Simulation summary

r²SCAN gives hexagonal Ti6GaAs2 in No. 189 a Ti-3d N(EF) per eV per Ti atom of 0.48, a Ga-4s N(EF) per eV per Ga atom of 0.007, a Ga-4p N(EF) per eV per Ga atom of 0.047, an As-4s N(EF) per eV per As atom of 0.001 and an As-4p N(EF) per eV per As atom of 0.046.

r²SCAN predicts that monoclinic La8Co3Ag2 in No. 10 has a La-5d N(EF) per eV per La atom of 0.92, a La-4f N(EF) per eV per La atom of 0.084, a Co-3d N(EF) per eV per Co atom of 0.37 and an Ag-4d N(EF) per eV per Ag atom of 0.051.

r²SCAN gives Ta4InC2As in P-6m2 a Ta-5d N(EF) per eV per Ta atom of 0.63, an In-5s N(EF) per eV per In atom of 0.026, an In-5p N(EF) per eV per In atom of 0.16, a C-2p N(EF) per eV per C atom of 0.076, an As-4s N(EF) per eV per As atom of 0.022 and an As-4p N(EF) per eV per As atom of 0.12.

r²SCAN predicts that Sc4Ni2RuGa in R-3m has a Sc-3d N(EF) per eV per Sc atom of 0.36, a Ni-3d N(EF) per eV per Ni atom of 0.58, a Ru-4d N(EF) per eV per Ru atom of 0.33, a Ga-4s N(EF) per eV per Ga atom of 0.043 and a Ga-4p N(EF) per eV per Ga atom of 0.40.

r²SCAN predicts that cubic Zr3TiO in No. 221 has a Zr-4d N(EF) per eV per Zr atom of 0.62, a Ti-3d N(EF) per eV per Ti atom of 1.42 and an O-2p N(EF) per eV per O atom of 0.034.

r²SCAN predicts that hexagonal Nb5Al3B in No. 193 has a Nb-4d N(EF) per eV per Nb atom of 0.53, an Al-3p N(EF) per eV per Al atom of 0.20 and a B-2p N(EF) per eV per B atom of 0.13.

r²SCAN predicts that Nb6Mo3Ru in P21/m has a Nb-4d N(EF) per eV per Nb atom of 0.47, a Mo-4d N(EF) per eV per Mo atom of 0.53 and a Ru-4d N(EF) per eV per Ru atom of 0.38.

r2SCAN+rVV10 predicts that monoclinic Ba3HfP3 in No. 14 has a Ba-5d N(EF) per eV per Ba atom of 0.27, a Hf-5d N(EF) per eV per Hf atom of 0.74 and a P-3p N(EF) per eV per P atom of 0.026.

r²SCAN predicts that Cu2Cd Laves phase in No. 194 has a Cu-3d N(EF) per eV per Cu atom of 0.097 and a Cd-4d N(EF) per eV per Cd atom of 0.007.

r²SCAN predicts that triclinic MgAu5In4 in No. 1 has an Au-5d N(EF) per eV per Au atom of 0.067, an In-5s N(EF) per eV per In atom of 0.11 and an In-5p N(EF) per eV per In atom of 0.37.

r²SCAN gives tetragonal YFe2As2 in No. 139 an Y-4d N(EF) per eV per Y atom of 0.41, a Fe-3d N(EF) per eV per Fe atom of 0.38, an As-4s N(EF) per eV per As atom of 0.012 and an As-4p N(EF) per eV per As atom of 0.10.

r²SCAN gives tetragonal Pd8Al in No. 139 a Pd-4d N(EF) per eV per Pd atom of 1.21 and an Al-3p N(EF) per eV per Al atom of 0.16.

r²SCAN predicts that HfFeGa5 in P4/mmm has a Hf-5d N(EF) per eV per Hf atom of 0.46, a Fe-3d N(EF) per eV per Fe atom of 0.97, a Ga-4s N(EF) per eV per Ga atom of 0.035 and a Ga-4p N(EF) per eV per Ga atom of 0.16.

r²SCAN predicts that tetragonal MgAu5Ge in No. 123 has an Au-5d N(EF) per eV per Au atom of 0.10, a Ge-4s N(EF) per eV per Ge atom of 0.079 and a Ge-4p N(EF) per eV per Ge atom of 0.62.

r²SCAN predicts that rhombohedral SrMg4AgIn2 in No. 166 has a Sr-4d N(EF) per eV per Sr atom of 0.55, an Ag-4d N(EF) per eV per Ag atom of 0.018, an In-5s N(EF) per eV per In atom of 0.029 and an In-5p N(EF) per eV per In atom of 0.38.

r²SCAN gives tetragonal Pd2AgZn3 in No. 123 a Pd-4d N(EF) per eV per Pd atom of 0.18, an Ag-4d N(EF) per eV per Ag atom of 0.043 and a Zn-3d N(EF) per eV per Zn atom of 0.006.

r²SCAN gives CuCrTiS4 in Imma a Cu-3d N(EF) per eV per Cu atom of 0.030, a Cr-3d N(EF) per eV per Cr atom of 0.006, a Ti-3d N(EF) per eV per Ti atom of 0.078 and a S-3p N(EF) per eV per S atom of 0.019.

r²SCAN predicts that tetragonal Sc2Mg8Ag in No. 123 has a Sc-3d N(EF) per eV per Sc atom of 1.49 and an Ag-4d N(EF) per eV per Ag atom of 0.027.

r²SCAN predicts that tetragonal AgAu6Al in No. 123 has an Ag-4d N(EF) per eV per Ag atom of 0.038, an Au-5d N(EF) per eV per Au atom of 0.10 and an Al-3p N(EF) per eV per Al atom of 0.48.

r²SCAN gives hexagonal Nb2IrGa3 in No. 194 a Nb-4d N(EF) per eV per Nb atom of 0.72, an Ir-5d N(EF) per eV per Ir atom of 0.55, a Ga-4s N(EF) per eV per Ga atom of 0.008 and a Ga-4p N(EF) per eV per Ga atom of 0.10.

r²SCAN predicts that monoclinic Gd2Re2Si2B in No. 12 has a Gd-5d N(EF) per eV per Gd atom of 0.51, a Gd-4f N(EF) per eV per Gd atom of 0.035, a Re-5d N(EF) per eV per Re atom of 0.83, a Si-3p N(EF) per eV per Si atom of 0.15 and a B-2p N(EF) per eV per B atom of 0.15.

r²SCAN gives tetragonal La3PdIn12 in No. 123 a La-5d N(EF) per eV per La atom of 0.57, a La-4f N(EF) per eV per La atom of 0.13, a Pd-4d N(EF) per eV per Pd atom of 0.32, an In-5s N(EF) per eV per In atom of 0.089 and an In-5p N(EF) per eV per In atom of 0.31.

r²SCAN predicts that tetragonal Y2Ti2Ge2N in No. 139 has an Y-4d N(EF) per eV per Y atom of 0.48, a Ti-3d N(EF) per eV per Ti atom of 1.03, a Ge-4s N(EF) per eV per Ge atom of 0.010, a Ge-4p N(EF) per eV per Ge atom of 0.24 and a N-2p N(EF) per eV per N atom of 0.12.

r²SCAN predicts that monoclinic Zr4Co2AsP in No. 6 has a Zr-4d N(EF) per eV per Zr atom of 0.72, a Co-3d N(EF) per eV per Co atom of 0.71, an As-4s N(EF) per eV per As atom of 0.012, an As-4p N(EF) per eV per As atom of 0.16 and a P-3p N(EF) per eV per P atom of 0.14.